Calculated properties

Within r2SCAN+rVV10 with HSE06 band edges, C(110) (Fd-3m) contacted by PdTe2(0001) (P-3m1), coincidence cell 2 (remark: this method failed a lab check: a barrier's change between two metals on one substrate) is found to have a barrier height ΦBn of 3.71 eV and a barrier height ΦBp of 1.60 eV.
the VP(10-10) (P63/mmc)/BAs(110) (F-43m) interface was studied in r2SCAN+rVV10, where its minimum interfacial distance equals 1.91 angstrom and its interface dipole equals -0.268 eV.
Within r2SCAN+rVV10 with HSE06 band edges, Pnma Sr3GeO(100) on Ia-3 Lu2O3(110) is found to have an Ev(Sr3GeO) - Ev(Lu2O3) of 4.23 eV and an Ec(Sr3GeO) - Ec(Lu2O3) of -0.825 eV.
Within r2SCAN+rVV10, intermetallic La2ZnBi4 (space group P-4m2, No. 115) is found to have an average volume per atom of 30.4 Å^3/atom.
Within r2SCAN+rVV10 with HSE06 band edges, YF3(010) (Pnma) contacted by YB12(110) (Fm-3m) (remark: this method failed a lab check: a barrier's change between two metals on one substrate) is found to have a barrier height ΦBn of 3.14 eV and a barrier height ΦBp of 7.18 eV.
Within r2SCAN+rVV10 with HSE06 band edges, Al2O3(01-12) (R-3c) contacted by YB12(110) (Fm-3m), coincidence cell 4 (remark: this method failed a lab check: a barrier's change between two metals on one substrate) is found to have a barrier height ΦBn of 2.97 eV and a barrier height ΦBp of 5.23 eV.
Within r2SCAN+rVV10, the VTc(111) (Pm-3m)/HfO2(111) (Fm-3m) interface is found to have a minimum interfacial distance of 1.88 angstrom and an interface dipole of -0.278 eV.
Within r2SCAN+rVV10, the MgO(100) (Fm-3m)/Ag3PS4(100) (Pmn21) interface is found to have an ideal work of separation (W_sep) of 0.479 J/m2, a minimum interfacial distance of 2.38 angstrom and an interface dipole of -0.0644 eV.
Within r2SCAN meta-GGA, Ta4GaAlC2 (tantalum gallium aluminum carbide) (space group P-6m2, No. 187) is found to have an average volume per atom of 14.2 Å^3/atom.
Cu(001) on NaTaO3(120) was studied in r2SCAN+rVV10 with HSE06 band edges, where its barrier height ΦBn equals 0.305 eV.
Within HSE06 + SOC, AlP0.5As0.5/AlP (substrate: AlP(001)) is found to have an Ec(AlP) - Ec(AlAs0.5P0.5) of -0.0510 eV, an Ev(AlAs0.5P0.5) - Ev(AlP) of 0.401 eV, a calculated band gap of AlP0.5As0.5 of 1.90 eV and a calculated band gap of AlP of 2.25 eV.
Within r2SCAN+rVV10, the WSi2(101) (I4/mmm)/As2Se3(010) (P21/c) interface (remark: this method failed a lab check: work of separation) is found to have an ideal work of separation (W_sep) of 1.08 J/m2.
Within r2SCAN+rVV10 with HSE06 band edges, a BaSrTi2O6(100) (I4mm) [perovskite (110)]/SnO2(100) (P42/mnm) stack is found to have an Ev(BaSrTi2O6) - Ev(SnO2) of 0.527 eV and an Ec(BaSrTi2O6) - Ec(SnO2) of 0.980 eV.
the Sn(101) (I41/amd)/CoPt(100) (P4/mmm) interface was studied in r2SCAN+rVV10, where its ideal work of separation (W_sep) equals 3.16 J/m2, its minimum interfacial distance equals 2.61 angstrom and its work function difference (Sn minus CoPt) equals -0.429 eV.
FeF2(110) (P42/mnm) contacted by Mg(10-10) (P63/mmc), coincidence cell 3 was studied in r2SCAN+rVV10 with HSE06 band edges (remark: this method failed a lab check: a barrier's change between two metals on one substrate), where its barrier height ΦBn equals 1.61 eV and its barrier height ΦBp equals 2.10 eV.
the In(110) (I4/mmm)/VRh3(100) (Pm-3m) interface was studied in r2SCAN+rVV10, where its ideal work of separation (W_sep) equals 3.25 J/m2, its minimum interfacial distance equals 2.66 angstrom and its work function difference (In minus VRh3) equals -0.587 eV.
the Bi2Se3(0001) (R-3m)/MoS2(0001) (P63/mmc) interface was studied in r2SCAN+rVV10, where its ideal work of separation (W_sep) equals 0.261 J/m2, its minimum interfacial distance equals 3.31 angstrom and its interface dipole equals -0.0475 eV.
a MgGeAs2(001) (I-42d)/CsGeI3(11-20) (R3m) stack was studied in r2SCAN+rVV10 with HSE06 band edges, where its Ev(MgGeAs2) - Ev(CsGeI3) equals -0.809 eV and its Ec(MgGeAs2) - Ec(CsGeI3) equals -0.364 eV.
the La2O2Se(01-11) (P-3m1)/BaSnO3(110) (Pm-3m) interface, coincidence cell 2 was studied in r2SCAN+rVV10, where its ideal work of separation (W_sep) equals 0.922 J/m2, its minimum interfacial distance equals 2.40 angstrom and its interface dipole equals 0.0233 eV.
P63mc ZnS(10-10) [4H polytype] on R-3m TlBiS2(01-12) was studied in r2SCAN+rVV10 with HSE06 band edges, where its Ev(ZnS) - Ev(TlBiS2) equals -1.03 eV and its Ec(ZnS) - Ec(TlBiS2) equals 2.02 eV.
the GaN/a-AlScO3 interface was studied in r2SCAN meta-GGA (remark: a learned potential made the glass), where its ρ (insulator) equals 3.22 g/cm3 and its optical permittivity of the dielectric equals 3.32.
Within r2SCAN+rVV10 with HSE06 band edges, Fm-3m NaI(100) on R-3m RbTmO2(0001) (remark: 4f levels left out) is found to have an Ev(NaI) - Ev(RbTmO2) of -3.80 eV and an Ec(NaI) - Ec(RbTmO2) of -4.44 eV.
β-Al0.25In0.25Ga1.5O3/β-AlGa0.5In0.5O3 (substrate: β-Ga2O3(−201)) was studied in a dielectric-dependent hybrid + SOC, where its Ec(β-AlGa0.5In0.5O3) - Ec(β-Al0.25In0.25Ga1.5O3) equals 0.187 eV, its calculated band gap of β-Al0.25In0.25Ga1.5O3 equals 5.05 eV and its calculated band gap of β-AlGa0.5In0.5O3 equals 5.13 eV.
the Sb(0001) (R-3m)/MoS2(0001) (P63/mmc) interface was studied in r2SCAN+rVV10 (remark: this method failed a lab check: work of separation), where its ideal work of separation (W_sep) equals 0.280 J/m2.